DFT results

According to r2SCAN ΔSCF on r2SCAN+rVV10 geometries, a C atom (in C10H14InO4; bonded to O and 2 C; one of 4 alike) of the adsorbed product of the step O-H* + In(acac)3 → O-In(acac)2* + Hacac on amorphous InGaZnO4 with 6.9 OH per nm² (coverage 0.86 per nm²) (remark: not checked against measurements; one small patch, and a learned potential made the glass; the surface is metastable, as it has a lower form; the product may have lower forms; less sure, as electrons probably drifted into a level that the hole pulls down) has a core-level C 1s binding-energy shift (relative to C bonded to O and 2 C in gaseous In(acac)3) of -0.23 eV and a final-state (screening) part of the C 1s shift (relative to C bonded to O and 2 C in gaseous In(acac)3) of -0.74 eV.
According to transition-state theory on r2SCAN+rVV10, TiI4 adsorbed on amorphous SiO2 with 4.1×10¹⁴ OH/cm² (supercell area of 1.45 nm²) (remark: not checked against measurements; one patch of a glass that a learned potential made; the slab has a lower form) has an Arrhenius E_des for intact molecular desorption at 250 °C of 0.70 eV, a log10 of the desorption prefactor of the molecularly adsorbed species in s⁻¹ at 250 °C of 18.3, a log10 of the molecular desorption rate constant in s⁻¹ at 150 °C of 10.0, a log10 of the molecular desorption rate constant in s⁻¹ at 250 °C of 11.6 and a log10 of the molecular desorption rate constant in s⁻¹ at 350 °C of 12.6.